Calculated properties

Task: estimate the DFT (r2SCAN) result for SnLaLiAs (space group P4/nmm).
Answer: atomic volume 24.4 Å3/atom